DFT results

formula & space group & case & theory & result \\
\hline
Cu2SiO3(SeO3) & P21/c & - & r²SCAN+rVV10 & largest atomic magnetic moment 0.67 Bohr magnetons; energy advantage of parallel spin alignment over the best alternative arrangement -19 meV per magnetic atom \\
CaAg$_4$O$_3$ & P$\bar{1}$ & - & r²SCAN & calculated density 6.45 g/cm3; formation energy with respect to competing phases 73 meV/atom; cohesive energy 3.62 eV/atom \\
Mg4Se3S & R3m & - & r²SCAN+rVV10 & G 18 GPa; Young's modulus (Y) 48 GPa \\
MgZnGa$_2$O$_5$ & P1 & no spin & r²SCAN+U & calculated energy band gap 2.66 eV \\